DFT results

When the (010) surface plane of thallous fluoride in Pmmn (film thickness 4.4 Å) is calculated with r2SCAN meta-GGA, the valence band maximum below the vacuum level is 6.37 eV.
We ran optB88-vdW on the (100) surface of LiZnPO4 in I-4 (9.5 Å film) and found that its valence band maximum below the vacuum level is 7.65 eV.
We ran DFT (PBEsol) on the (100) surface plane of Rb$_{2}$HgGeSe$_{4}$ in I$\bar{4}$ (film thickness 7.7 Å) and found that its valence band maximum below the vacuum level is 5.25 eV.
We ran r2SCAN meta-GGA on the (110) surface plane of RbKMnF$_{6}$ in F$\bar{4}$3m (film thickness 8.8 Å) and found that its valence band maximum below the vacuum level is 8.06 eV.
When the (001) surface plane of FeBi$_{2}$F$_{8}$ in C2/m (film thickness 8.8 Å) is calculated with r2SCAN+rVV10, the valence band maximum below the vacuum level is 2.88 eV.
We ran HSE06 hybrid DFT on the (11$\bar{2}$0) surface plane of HgZn$_{3}$S$_{4}$ in P3m1 (film thickness 9.6 Å) and found that its valence band maximum below the vacuum level is 6.47 eV.
When the (010) surface plane of gallium orthoniobate in Pnc2 (film thickness 9.3 Å) is calculated with DFT (PBEsol), the valence band maximum below the vacuum level is 8.70 eV.
We ran DFT (PBEsol) on the (010) surface plane of BaSI in C2/m (film thickness 12.7 Å) and found that its valence band maximum below the vacuum level is 4.45 eV.
We ran r2SCAN+rVV10 on the (11$\bar{2}$0) surface plane of Ga$_{2}$NAs in R3m (film thickness 3.6 Å) and found that its valence band maximum below the vacuum level is 5.71 eV.
We ran rVV10 on a 2D slab of CaSn$_{2}$O$_{3}$ in Pnma (1L) and found that its valence band maximum below the vacuum level is 5.03 eV.
When the (100) surface plane of NaAuSe$_{2}$ in P2$_{1}$/c (film thickness 13.6 Å) is calculated with HSE06 hybrid DFT, the valence band maximum below the vacuum level is 5.84 eV.
When the (11$\bar{2}$0) surface plane of disodium peroxide in P6$_{3}$/mmc (film thickness 5.5 Å) is calculated with HISS, the valence band maximum below the vacuum level is 4.76 eV.